First-principles data

Within HSE06 ΔSCF, a Ga atom (bonded to 3 O at 1.86 to 1.92 Å and 1 N at 1.87 Å; bonded to the added N; 0.6 Å into the amorphous InGaZn4O7 from the interface) at an O vacancy with added N (charge -1; 0.9 Å into the amorphous InGaZn4O7 from the interface) in a stack of amorphous InGaZn4O7 capped with amorphous HfO2 (remark: atoms' shifts narrowly missed their lab check; one small model of the interface) is found to have a core-level Ga 2p binding-energy shift (relative to the same atom without the defect) of -0.50 eV.
Ru(cymene)(tmm) adsorbed on Ru(0001) precovered with 5.0 O per nm² (1.59 nm² cell, cymene: p-cymene, tmm: trimethylenemethane) was studied in r2SCAN+rVV10//rev-vdW-DF2 (remark: the same calculation in rev-vdW-DF2 missed its lab check on clean surfaces), where its adsorption energy (negative if bound) equals -1.89 eV and its change in adsorption energy from the clean surface (positive if weaker) equals 0.39 eV.
Within r2SCAN+rVV10, CO on clean Au(111) (adsorbed as the whole molecule, 0.86 per square nanometre) (remark: the real surface's reconstruction is left out) is found to have a shortest bond from adsorbate C to surface Au of 2.00 Å and a largest change in C-O bond length on adsorption of 0.006 Å.
gaseous Rh(C2H4)(CO) (name: carbonyl(ethylene)rhodium) was studied in binary-encounter-Bethe (BEB) theory on G0W0 levels//ωB97X-D3(BJ) (remark: not checked against measurements), where its total electron-impact ionization cross section at 70 eV equals 16.3 Å², its total electron-impact ionization cross section at 100 eV equals 15.9 Å², its total electron-impact ionization cross section at 200 eV equals 12.9 Å², its total electron-impact ionization cross section at 500 eV equals 7.75 Å² and its total electron-impact ionization cross section at 1000 eV equals 4.74 Å².
Within harmonic transition-state theory on rev-vdW-DF2, Ir–ring bond cleavage in Ir(cyclo[CCHCHCHCH])(C2H4)2* on Ir(100) to give adsorbed Ir(C2H4)2 and adsorbed cyclo[CCHCHCHCH] (remark: this method missed its lab check on barriers; an adsorbate's ring lies on the surface, and has nearly left its metal) is found to have a log10 of the forward rate constant in s⁻¹ (200 °C) of 7.9, a log10 of the forward rate constant in s⁻¹ (300 °C) of 8.8 and a log10 of the forward rate constant in s⁻¹ (400 °C) of 9.4.
Within r2SCAN with semicore states, an O atom (bonded to 1 In and 2 Zn at 1.87 to 2.05 Å) in indium zinc oxide (amorphous, 2 In per 1 Zn) (no defects, quench #6) (remark: such values missed their lab check; a learned potential made the glass) is found to have a quadrupole coupling C_Q of ¹⁷O of -4.59 MHz.
The etch step F2(g) → F (on a further I) + F (on a further I), with none of the surface's bonds parted, and I-I formed (the first reaction of F2 near the Si-Si dimer bond of (*Si)2(*SiI)SiI) on Si(100)-2×1 with the dangling bond of every dimer atom saturated by one I (1.18 nm² slab model) was studied in r2SCAN+rVV10 (remark: includes the strain of a crowded layer; its k-points omit Γ, so the gap may be too wide), where its highest occupied level of the slab (before the step, relative to vacuum) equals -5.53 eV and its lowest unoccupied level of the slab (before the step, relative to vacuum) equals -4.13 eV.
Within HSE06 on r2SCAN geometries, an O atom (bonded to 1 In and 2 Ga; 3.44 Å from the defect) at an O vacancy (charge 0; the missing O was bonded to 2 In and 1 Ga; nearest metals In at 1.6 Å, Ga at 1.8 Å, In at 2.7 Å, Ga at 3.0 Å and Ga at 3.3 Å) in indium gallium oxide (amorphous, 1 In per 2 Ga) (remark: such values missed their lab check; a learned potential made the glass) is found to have a quadrupole coupling C_Q of ¹⁷O of 5.77 MHz.
the reaction SiH2Cl2* → SiH2Cl* + Cl* on Si-terminated IrSi(011) (axes b < a < c) precovered with 5.1 F per nm² (1.57 nm² cell) was studied in optB88-vdW//rev-vdW-DF2 (remark: the same calculation in rev-vdW-DF2 missed its lab check on clean surfaces' barriers; only an estimate, as no saddle converged), where its reverse activation barrier from the separately adsorbed products equals 1.12 eV.
molecular N2 at an interstitial site in a-Ga-Zn-O (Ga:Zn atomic ratio 1:5) (charge 0, as an N2 molecule, with N bonded to no metal, and N bonded to Zn at 2.44 Å) was studied in r²SCAN (remark: a learned potential made the glass), where its N-N bond length equals 1.099 Å, its highest harmonic wavenumber of the defect's atoms, with the host held equals 2330 cm-1 and its mean Bader charge of that N equals -0.06 e.
Within HSE06 ΔSCF, a Zn atom (bonded to 4 O at 1.90 to 2.05 Å; 3.6 Å from the defect's centre; 1.2 Å into the amorphous HfO2 from the interface) at an O vacancy (charge 0; 2.4 Å into the amorphous InGaZnO4 from the interface) in a stack of amorphous InGaZnO4 capped with amorphous HfO2 (remark: atoms' shifts narrowly missed their lab check; one small model of the interface; includes a wider rearrangement of the stack; atoms move off their sites; the band offset between the layers probably has the wrong sign) is found to have a core-level Zn 2p binding-energy shift (relative to the mean line inside the amorphous InGaZnO4 without the defect) of -0.29 eV.
Fe diffusion via vacancies in TiSi2 in Cmcm, orthorhombic (Ti-site substitution plus Ti vacancy, a < c < b cell convention) was studied in r²SCAN (remark: not checked against measurements), where its solute-vacancy binding energy (positive if they attract) equals 0.08 eV.
Within PBEsol, the band of the antisymmetric C-H stretch of CH2 bonded to two C (one mode per cell) at the reacting site before the step O-H* + O-Ru(EtCp)* → (O)2Ru* + EtCpH (earlier: Ru(EtCp)(dmpd) binds at O-H and loses dmpd as Hdmpd; dmpd = 2,4-dimethylpentadienyl) on a-SiO2 (4.1 OH/nm²) (A_cell = 1.5 nm²) (remark: such values missed their lab check in r2SCAN+rVV10; one small patch, and a learned potential made the glass) is found to have a harmonic wavenumber of 2977 cm-1.
Within r2SCAN with semicore states, a Zn atom (bonded to 4 O at 1.90 to 2.05 Å) (the lower in coupling of 2 such) in indium zinc oxide (amorphous, 1 In per 3 Zn) (no defects, quench #6) (remark: such values missed their lab check; a learned potential made the glass) is found to have a quadrupole coupling C_Q of ⁶⁷Zn of 17.0 MHz.
A Ga atom (bonded to 4 O; 3.94 Å from the defect) at interstitial H (charge -1; as H on metal; nearest metals Zn at 1.7 Å, Ga at 1.7 Å, Zn at 2.5 Å, Ga at 2.9 Å and Ga at 3.1 Å) in gallium zinc oxide (amorphous, 5 Ga per 1 Zn) was studied in r²SCAN (remark: such values missed their lab check; a learned potential made the glass; usually not the lowest form at this charge), where its quadrupole coupling C_Q of ⁷¹Ga equals -17.2 MHz and its field-gradient asymmetry η equals 0.88.
An O atom (neighbours Zn at 2.00 Å (which has 4 O), In at 2.12 Å (5 O), In at 2.20 Å (4 O), Zn at 2.27 Å (5 O); 2.88 Å from the defect) at an O vacancy (charge 0; the missing O was bonded to 3 In and 1 Zn; nearest metals Zn at 1.9 Å, In at 1.9 Å, In at 2.1 Å, In at 2.3 Å and Ga at 3.3 Å) in amorphous multicomponent oxide with In, Ga and Zn cations in a mole ratio of 2:1:3 (broadened by 1 eV, energy scale aligned to the experimental peak of ZnO) was studied in LAK with a full core hole on r2SCAN geometries (remark: such values missed their lab check; a learned potential made the glass), where its onset of the O K-edge absorption (where the cross-section reaches 0.25 Mb) equals 530.65 eV, its centroid of the O K-edge absorption (over 528 to 548 eV) equals 538.13 eV, its peak energy of the O K-edge absorption (1st of 5 peaks) equals 531.6 eV, its peak energy of the O K-edge absorption (2nd of 5 peaks) equals 533.7 eV, its peak energy of the O K-edge absorption (3rd of 5 peaks) equals 537.2 eV and its peak energy of the O K-edge absorption (4th of 5 peaks) equals 539.2 eV.